DFT results

Calculations on a neutral C vacancy (next to 2 Ta and 4 Ti) in TaTi4C5 [I4/m] (30-atom cell, from the pure elements) with r2SCAN+rVV10 yield a defect formation energy of 1.1 eV. With DFT (r2SCAN), we obtain for the FeMnB₃ (001) surface [Cmcm] (7.4 Å thick film) a work function of 5.2 eV. Calculations on a Te dopant on a Cl site (TeCl) (2-fold site) in TaOCl₂Br [C2/m] (site fraction 1/12) with r2SCAN+D3(BJ) yield a net spin moment of the cell of 1 μB and a largest spin moment on one atom of 0.611 μB. Calculations on the AuBa (100) surface [Pnma] (16.5 Å thick film) with DFT (PBEsol) yield a work function of 2.1 eV. Calculations on Cu₄Sr₄Si₃Ge₅ [Cm] with PET-MAD-S 1.6 (machine-learned potential) yield an elastic Debye temperature of 324.6 K. With DFT (PBEsol), we obtain for a neutral C vacancy (7-fold site) in Y2FeC4 [Ibam] (28-atom cell) a density of states within about 0.4 eV of the Fermi level of 0.339 states/eV per atom. With DFT (PBEsol), we obtain for a neutral Ta vacancy (VTa) (3-fold site) in Ta₄B₃Sn [P6₃/mmc] (calculated in a cell of 48 atoms) a density of states within about 0.4 eV of the Fermi level of 0.269 states/eV per atom. With PBEsol+DMFT, we obtain for Co2NiCuAl4 [P4/mmm] a largest lasting moment of a d shell in the paramagnet of 0.309 μB and a largest instantaneous moment of a d shell of 1.340 μB. Calculations on Cu₄Ag₃ [R3] with DFT (PBEsol) yield a density of states within about 0.4 eV of the Fermi level of 0.285 states/eV per atom. With DFT (PBEsol), we obtain for the AlGa₃SeTe₅ (010) surface [Cm] (8.3 Å thick film) a surface energy of 0.3 J/m2. With MS1, we obtain for a sheet of PbCN2 [Pnma] (1 layer) an ionization energy of 4.4 eV. Calculations on the pyrite-type RhO₂ (110) surface (3.4 Å thick film) with mBEEF yield a work function of 5.8 eV. Calculations on a neutral Pb vacancy (site 1 of 2) in CaPb4S5 [Immm] (30-atom cell, from the pure elements) with SevenNet-l3i5 (machine-learned potential) yield a defect formation energy of 1.7 eV. Calculations on ordered MgSe₀.₅Te₀.₅ [I4̄2d] with DFT (PBEsol) yield a volume of 30 Å³/atom. With DFT (LDA), we obtain for the (001) surface of ScPd4As2 [P42/mnm] (4.0 Å film) (remark: doubtful: it includes the strain energy of another functional's geometry) a surface energy of 1.5 J/m2. With DFT (PBEsol), we obtain for the (100) surface of Cs2CuAuCl6 [I4/mmm] (14.2 Å film) an electron affinity of 5.2 eV. Calculations on a neutral Se vacancy (next to 2 Cd and 2 Zn) in CdZn2Se3 [I-4m2] (30-atom cell, from the pure elements) with PET-MAD-S 1.6 (machine-learned potential) yield a defect formation energy of 3.0 eV. With hybrid DFT (HSE06), we obtain for a Zr dopant on a Ca site (ZrCa) in MgCaBa [C2/m] (site fraction 1/12) a density of states within about 0.4 eV of the Fermi level of 1.039 states/eV per atom. With GAM, we obtain for a Bi dopant on a Te site (BiTe) in Ga₂CdSe₂Te₂ [C2] (site fraction 1/10) a net spin moment of the cell of 0.998 μB and a largest spin moment on one atom of 0.310 μB. Calculations on an Au dopant on a Cu site (AuCu) in CuAg₃F₈ [R3̄m] (site fraction 1/4) with DFT (PBEsol) yield a substitution energy of 2.2 eV. With DFT (r2SCAN), we obtain for the AgKCsSb (110) surface [Ama2] (5.1 Å thick film) a computed smallest direct gap of 0.381 eV. With HLE17, we obtain for HfYGe [P4/nmm] a density of states within about 0.4 eV of the Fermi level of 0.814 states/eV per atom. With DFT (r2SCAN), we obtain for BiLuO₄ [I4₁/a] (remark: doubtful) a hole mass (harmonic mean over directions) of 1.604 m_e. With hybrid DFT (HSE06), we obtain for the (110) surface of In2Te [C2/m] (8.2 Å film) a computed smallest direct gap of 0.643 eV.